Computed values

Task: estimate the HSE result for Mo2GaC MAX phase (10-10) in P63/mmc, no. 194 (slab thickness = 7.9 Å).
Answer: DOS within ~0.2 eV of EF 0.547 states/eV per atom

Q: What does GGA-PBEsol give for CuAl5 in P4/mmm?
A: The DOS within ~0.2 eV of EF is 0.371 states/eV per atom.

Task: estimate the vdW-DF2 result for Fe2 Mn1 Ni1 Pt2 (110) in P4/mmm, no. 123 (slab thickness = 7.6 Å) (remark: not the ground state).
Answer: DOS within ~0.2 eV of EF 0.857 states/eV per atom, spin polarization around the Fermi energy -54.64 % and largest local magnetic moment (spin contribution) 4.263 μB

Q: What does HSE give for the (001) surface of Lu5Ir2 in C2/c (7.0 Å film)?
A: The DOS within ~0.2 eV of EF is 0.645 states/eV per atom.

Task: estimate the HSE result for a (101)-oriented slab of Al4 Au1 Pd1 (approximately 14 Å thick, {111} in cubic notation) (remark: doubtful).
Answer: DOS within ~0.2 eV of EF 0.373 states/eV per atom

Task: estimate the HSE result for Ag3 Al4 Zn4 (100) in P-1, no. 2 (slab thickness = 9.4 Å).
Answer: DOS within ~0.2 eV of EF 0.279 states/eV per atom

Q: What does LDA give for Pt2 Sc1 Zn1 (100) in I-4m2, no. 119 (slab thickness = 3.8 Å)?
A: The DOS within ~0.2 eV of EF is 0.513 states/eV per atom.

Task: estimate the HSE result for Mo1 Ta3 W2 in P3m1, no. 156.
Answer: DOS within ~0.2 eV of EF 0.738 states/eV per atom

Task: estimate the vdW-DF3-opt1 result for Nb6 Pt1 V1 (100) in I4/mmm, no. 139 (slab thickness = 11.4 Å).
Answer: DOS within ~0.2 eV of EF 1.055 states/eV per atom

Q: What does LDA give for B4 Y1 Zr1 in P6/mmm, no. 191?
A: The DOS within ~0.2 eV of EF is 0.242 states/eV per atom.

Task: estimate the vdW-DF2 result for Al2 Co1 Cu1 Ni1 (11-20) in P3m1, no. 156 (slab thickness = 3.9 Å).
Answer: DOS within ~0.2 eV of EF 0.812 states/eV per atom

Task: estimate the GGA-PBEsol result for the (101) surface of Ti5Ru4Al in P4/mmm (12.0 Å film).
Answer: DOS within ~0.2 eV of EF 0.610 states/eV per atom

Task: estimate the r²SCAN result for Al5 Co1 Ni1 Ru3 in P4mm, no. 99.
Answer: DOS within ~0.2 eV of EF 0.510 states/eV per atom

Task: estimate the HISS result for the (11-20) surface of V3Mo2 in R-3m (8.5 Å film).
Answer: DOS within ~0.2 eV of EF 0.725 states/eV per atom

Task: estimate the vdW-DF-C09 result for Ge1 O1 Sc1 (100) in P4/nmm, no. 129 (slab thickness = 3.7 Å) (remark: doubtful).
Answer: DOS within ~0.2 eV of EF 0.490 states/eV per atom

Q: What does AM05 give for a (100)-oriented slab of Fe1 Ru1 Ti6 (film thickness ca. 11 Å, Miller indices {110} in the underlying tetragonal lattice, Co substitution at the outermost Fe positions)?
A: The DOS within ~0.2 eV of EF is 1.137 states/eV per atom.